## ordered Hf0.5Zr0.5O2 (space group Pc, No. 7), V_Hf-V_O, polar orthorhombic phase, Hf and Zr in alternate (001) planes, charge -1, spin 1/2, on the O site with 2 Hf and 1 Zr at a mean 2.11 Å, about C1 symmetry, nucleus: Zr with 7 O at 2.04 to 2.29 Å, 2.1 Å from the atom with the most spin
r²SCAN on HSE06 geometries results
remark: this charge is never the stable one
⁹¹Zr quadrupole coupling constant C_Q: -25.2 MHz
Voronoi spin population of the atom: -0.015 electrons

## Se-site C in free-standing InSe single layer
r²SCAN+rVV10 with spin–orbit coupling results
remark: such values missed their lab check
E(+/0) - E_VBM: -0.02 eV
E_CBM - E(+/0): 2.06 eV
(+1/0) charge transition level relative to the vacuum level: -6.26 eV
E(0/-) - E_VBM: 1.32 eV
E_CBM - E(0/-): 0.72 eV
(0/-1) charge transition level relative to the vacuum level: -4.92 eV

## amorphous indium gallium zinc oxide with an atomic ratio of In:Ga:Zn = 5:1:3, Ga atom (bonded to 4 O; 2.59 Å from the defect) at interstitial H (charge -1; as a hydroxyl; nearest metals Ga at 2.4 Å, Ga at 2.6 Å, Zn at 2.6 Å, In at 2.7 Å and In at 2.8 Å)
HSE06 on r²SCAN geometries results
remark: such values missed their lab check; a learned potential made the glass; it may ionize in a larger cell; metals trap two of the electrons, and in HSE06 such forms are almost never as stable as charge +1; includes a lasting rearrangement of the glass
⁷¹Ga quadrupolar coupling constant C_Q: 15.8 MHz

## CuAu-type LiBi, r2SCAN structure
r²SCAN with spin–orbit coupling results
average Fermi velocity: 12.5 ×10⁵ m/s